First-principles data

Calculations on the TiSc<sub>2</sub>B<sub>6</sub>(10-10) surface (space group P6/mmm) (thickness t = 13.9 Å) with TM yield a DOS within ~0.2 eV of E<sub>F</sub> of 0.315 states/eV per atom.
With vdW-DF3-opt1, we obtain for Ir substituting for Ge (10-fold site) in Nb<sub>5</sub>Ge<sub>3</sub> (space group Fmmm) (substitution level 1/12) (remark: doubtful: it includes the strain energy of another functional's geometry) a substitution energy E<sub>sub</sub> of 0.7 eV.
With EAM (force field), we obtain for the (110) surface of W5Mo (space group P4/mmm) (4.5 Å film) an E<sub>surf</sub> of 2.5 J m⁻².
With HSE06, we obtain for a neutral Ag-on-Au antisite defect in AgAu<sub>2</sub>Pd<sub>5</sub> (space group Pbam) (32-atom simulation cell, with respect to the elemental phases) (remark: doubtful: it includes the strain energy of another functional's geometry) an E<sub>f</sub> of 0.1 eV.
With r²SCAN, we obtain for the SnPb<sub>3</sub>Se<sub>3</sub>Te(110) surface (space group P4mm) (thickness t = 12.6 Å) an E<sub>vac</sub> − E<sub>CBM</sub> of 3.4 eV.
With TASK, we obtain for In substituting for Zn (site 2 of 2) in ZnBeTe<sub>2</sub> (space group Cm) (substitution level 1/8) a total spin magnetic moment of the cell of 1.009 μ_B and a largest local magnetic moment (spin contribution) of 0.260 μ_B.
With HSE12s, we obtain for PuCs<sub>2</sub>O<sub>2</sub>Br<sub>4</sub> (space group C2/m) a total magnetic moment per atom of 0.2 μB/atom.
Calculations on ordered OsSbTe<sub>0.25</sub>S<sub>0.75</sub> (space group P1) with PBEsol yield a formation energy per atom of -0.2 eV/atom.